Computed values

hybrid DFT (HSE06) run on corundum (Al2O3), Sb dopant on an Al site (Sb_Al), spin-1/2 center with charge +1 and roughly C3 symmetry (remark: this charge is never the stable one) finished: net spin on all the Al atoms = 0.00 electrons, net spin on all the O atoms = 0.66 electrons, net spin on all the Sb atoms = 0.34 electrons
DD-PBE0 on HSE06 geometries run on AlN, vacancy–H defect pair (v_Al–H_i), 0 charge state, spin-1, near-Cs symmetry finished: net spin on all the Al atoms = 0.01 electrons, net spin on all the H atoms = 0.01 electrons, net spin on all the N atoms = 1.98 electrons
PBEsol on HSE06 geometries run on Si, Al–C defect pair (Al_Si–C_i), net charge 0, spin state S = 1/2, defect symmetry ~C2v finished: net spin on all the Al atoms = 0.01 electrons, net spin on all the C atoms = 0.39 electrons, net spin on all the Si atoms = 0.60 electrons
hybrid DFT (HSE06) run on rutile TiO2 [P42/mnm], Al on Ti's site next to a vacancy of O, charge +2, spin 1/2, about C1 symmetry finished: net spin on all the Al atoms = -0.01 electrons, net spin on all the O atoms = 1.04 electrons, net spin on all the Ti atoms = -0.04 electrons